DFT results

rhombohedral CaCl6Sn (space group R-3) | r²SCAN | calculated E_gap 3.34 eV